Calculated properties

[PET-OMAD-S (machine-learned potential)] ZrTiTe4 (P2/m), neutral interstitial N, 48-atom cell, chemical potentials of the pure elements (remark: doubtful: it includes the strain energy of another functional's geometry): defect formation enthalpy ΔHf = -0.20 eV
[r²SCAN] Pt2Ni12Si7 (P-6), neutral Si vacancy (site 1 of 3), 42-atom cell, chemical potentials of the pure elements: defect formation enthalpy ΔHf = 2.95 eV
[r²SCAN] Rh2Pt3 (I4/mmm), neutral Rh vacancy, 45-atom supercell, Rh-rich conditions: defect formation enthalpy ΔHf = 0.82 eV
[HSE] Ca4AuAgN2 (Pm), neutral Ca vacancy (site 1 of 4), 32-atom cell, chemical potentials of the pure elements (remark: doubtful: it includes the strain energy of another functional's geometry): defect formation enthalpy ΔHf = 4.34 eV
[r2SCAN+SOC] V5GaB2 (I4/mcm), neutral H interstitial, 32-atom cell, from the pure elements (remark: doubtful: it includes the strain energy of another functional's geometry): defect formation enthalpy ΔHf = -0.97 eV
[r²SCAN] Sc2Cu2Si3 (P21/m), neutral Si vacancy (6-fold site), 28-atom cell, chemical potentials of the pure elements: defect formation enthalpy ΔHf = 2.45 eV
[HSE] ZrNiSi (Pnma), neutral interstitial P, 24-atom cell, chemical potentials of the pure elements (remark: doubtful: it includes the strain energy of another functional's geometry): defect formation enthalpy ΔHf = 1.24 eV
[rVV10] Nb2WMoSe8 (P1), neutral Nb vacancy (site 1 of 2), 24-atom cell, chemical potentials of the pure elements: defect formation enthalpy ΔHf = 4.43 eV
[optB88-vdW] LaIrRhSb2 (P4/nmm), neutral Sb vacancy (5-fold site), 30-atom cell, chemical potentials of the pure elements (remark: doubtful: it includes the strain energy of another functional's geometry): defect formation enthalpy ΔHf = 2.93 eV
[HSE] ScMnAsO (P4/nmm), neutral Mn vacancy, 32-atom cell, chemical potentials of the pure elements (remark: doubtful: it includes the strain energy of another functional's geometry): defect formation enthalpy ΔHf = -0.57 eV
[r²SCAN] Cs4HgP2 (R-3m), neutral Hg-on-P antisite defect, 28-atom cell, chemical potentials of the pure elements: defect formation enthalpy ΔHf = 1.71 eV
[PET-OMAD-S (machine-learned potential)] YScInAl (F-43m), neutral Al-on-Y antisite defect, 32-atom cell, chemical potentials of the pure elements: defect formation enthalpy ΔHf = 1.18 eV
[vdW-DF-cx] La2YPt2 (P4/mbm), neutral Y vacancy, 30-atom cell, from the pure elements (remark: doubtful: it includes the strain energy of another functional's geometry): defect formation enthalpy ΔHf = 1.77 eV
[r²SCAN] Ta5NbC6 (P-3m1), neutral Ta-on-Nb antisite defect, 48-atom cell, chemical potentials of the pure elements: defect formation enthalpy ΔHf = -0.08 eV
[HSE] Cu2InAlO4 (C2/m), neutral Cu vacancy (site 1 of 3), 32-atom cell, chemical potentials of the pure elements (remark: doubtful: it includes the strain energy of another functional's geometry): defect formation enthalpy ΔHf = 1.72 eV
[HSE] Zn5S3Te2 (Cm), neutral Te vacancy (site 2 of 2), 30-atom cell, chemical potentials of the pure elements: defect formation enthalpy ΔHf = 2.58 eV